With HSE03, we obtain for a sheet of SiTe2 in P21/c (1 layer) an EA of 3.5 eV.
Calculations on ZnC in P63/mmc with HISS yield a near-Fermi-level density of states (DOS, window half-width ≈ 0.4 eV) of 0.115 states/eV per atom.
Calculations on a substitutional sulfur impurity at the bromine site (next to 2 Th) in a sheet of SrThBr6 (substituted fraction x = 1/24) with DFT-r2SCAN yield a total spin magnetic moment of the cell of 1 μ_B and a largest local magnetic moment (spin contribution) of 0.691 μ_B.
With DFT-r2SCAN, we obtain for a substitutional silver impurity at the bismuth site in tetragonal zircon BiVO4 (substituted fraction x = 1/8) a ΔE_sub of 5.6 eV.
Calculations on a substitutional lithium impurity at the zinc site (site 2 of 2) in ordered Cd0.125Hg0.5Zn0.375Te in Cmm2 (substituted fraction x = 1/6) with DFT-HSE06 yield a calculated largest energy gap near the Fermi level of 0.923 eV and a calculated energy gap between occupied and unoccupied states of 0.000 eV.
With DFT-r2SCAN, we obtain for a (100)-oriented surface of ZrAl2Si in I4/mmm (thickness t = 5.7 Å) (remark: doubtful) a near-Fermi-level density of states (DOS, window half-width ≈ 0.2 eV) of 0.501 states/eV per atom.
Calculations on Pb3SnTe4 in R-3m with DFT-r2SCAN yield a unit-cell edge length a of 4.591 Å and a lattice constant c of 45.06 Å.
Calculations on the (11-20) surface of NaF3 in R-3m (3.7 Å film) with DFT-r2SCAN yield a surface energy of 0.3 J/m².
With DFT-PBEsol, we obtain for a (110)-oriented surface of CrCo5Ga4 in P4/mmm (thickness t = 4.0 Å) a near-Fermi-level density of states (DOS, window half-width ≈ 0.2 eV) of 1.064 states/eV per atom, a spin polarization around the Fermi energy of -47.89 % and a largest local magnetic moment (spin contribution) of 1.239 μ_B.
Calculations on a (110)-oriented surface of Sc4Pd5Ag in P4/mmm (thickness t = 7.0 Å) with rev-vdW-DF2 (remark: doubtful: it includes the strain energy of another functional's geometry) yield a surface energy of 1.4 J/m².
Calculations on BaIrPdO6 in P312 with MACE-MPA-0 (machine-learned potential) yield a G_Hill of 27.41 GPa, a Young's modulus E in the Hill approximation of 74.23 GPa, a C11 of 142.7 GPa, a C12 of 80.94 GPa, a C13 of 55.94 GPa and a C33 of 107.9 GPa.
Calculations on ordered Sr0.5Ca0.5TiO3 in I-42m with DFT-PBEsol yield a calculated Eg (direct) of 2.241 eV.
Calculations on a (100)-oriented surface of VRhAs in Pnma (thickness t = 9.1 Å) with DFT-PBEsol yield a vacuum work function of 4.1 eV.
Calculations on Fe substituting for Ir in D019 WIr3 in P63/mmc (1 in 18) with DFT-PBEsol yield a near-Fermi-level density of states (DOS, window half-width ≈ 0.4 eV) of 0.563 states/eV per atom, a spin polarization around the Fermi energy of 0.71 %, a total spin magnetic moment of the cell of 0.119 μ_B and a largest local magnetic moment (spin contribution) of 0.160 μ_B.
Calculations on Sb substituting for S in Sc2CdS4 in Fd-3m (12.5% Sb) with DFT-r2SCAN yield a unit-cell edge length a of 10.95 Å, an average distance from the dopant site to its 4 nearest neighbors of 2.843 Å and an atomic volume change ΔΩ/Ω0 of 4.471 %.
With vdW-DF3-opt1, we obtain for ordered Hf0.4Zr0.4Ti0.2N in I4mm a near-Fermi-level density of states (DOS, window half-width ≈ 0.2 eV) of 0.362 states/eV per atom.